Calculated properties

formula & space group & case & theory & lowest optical phonon at the zone centre (negative if imaginary) [cm⁻¹] \\
\hline
Ga2TeSe & - & free-standing 2D crystal & MACE-MPA-0 (machine-learned potential) & 47.88 \\
Ga5P4As & Imm2 & - & GFN1-xTB (tight binding) & 63.69 \\